First-principles data

formula; space group; theory; remark; elastic modulus C11 [GPa]; elastic modulus C12 [GPa]; elastic modulus C13 [GPa]; elastic modulus C33 [GPa]; elastic modulus C44 [GPa]
Al₄ScAs₅; I4̄; GFN1-xTB (tight binding); -; 64.46; 81.27; 72.13; 88.14; 5.78
Zn8Al; I4/mmm; SevenNet-l3i5 (machine-learned potential); -; 79.26; 84.18; 66.17; 98.09; -1.93
NbCsRb₂Se₄; I4̄2m; SG4; -; 20.00; 9.72; 11.12; 9.80; 2.25
W₂NbZrGe₂; P4mm; HSEsol; doubtful: the cell is unstable against strain in DFT; 225.4; 288.3; 127.5; 411.7; 90.33
Pb4SSeTe2; P3m1; SevenNet-l3i5 (machine-learned potential); -; 35.11; 42.32; 9.46; 62.39; 9.31
GaSr₂O₄; I4/mmm; HSE12s; -; 188.8; 75.70; 84.73; 239.0; -30.68
AlAg₂LaMg; I4̄m2; PET-OMat-S (machine-learned potential); -; 63.03; 64.69; 53.87; 80.53; 25.15
Nb₄B₂SnO; P6̄m2; MACE-MPA-0 (machine-learned potential); -; 264.9; 125.8; 140.2; 283.2; -10.48